Computed values

| crystal | space group | case | theory | remark | result |
|---|---|---|---|---|---|
| Ga₂Al₄P₅As | No. 8 | +3% biaxial strain in the (001) plane, other dimensions held | GFN1-xTB (tight binding) | - | strain energy per atom 18.02 meV per atom; avg. in-plane stress (+ = tension) 4.139 GPa |
| RbYIn₂Br₆ (rubidium yttrium indium bromide) | No. 146 | +1.6% biaxial strain in the (10-10) plane, other dimensions held | SevenNet-l3i5 (machine-learned potential) | - | strain energy per atom 0.718 meV per atom; avg. in-plane stress (+ = tension) 0.133 GPa |
| Ti-W-Pt-Al compound TiWPt₂Al₄ | No. 25 | -1% biaxial strain in the (001) plane | EAM (force field) | doubtful: it relaxed to a cell whose proportions differ from the given one's by over 8% | strain energy per atom 1.252 meV per atom; avg. in-plane stress (+ = tension) -1.224 GPa |
| Pd-Ni compound Pd₅Ni₄ | No. 71 | -1% uniaxial strain along [100] | SevenNet-0 (machine-learned potential) | - | strain energy per atom 0.496 meV per atom; uniaxial stress (+ tensile, − compressive) -1.208 GPa |